When AlIn2N3 (space group Cmc2_1, orthorhombic) is calculated with r²SCAN, the energy of the next band above the CBM at the same k-point, relative to the CBM is 2.72 eV, the minimum VB1–VB2 splitting over states near the VBM is 0.00 eV, the smallest principal effective mass of holes is 1.58 m_e, the highest hole effective mass in any crystal direction is 2.32 m_e, the abs(Ev↑ − Ev↓) is 0.00 eV and the splitting between the top two valence bands at the VBM is 0.01 eV.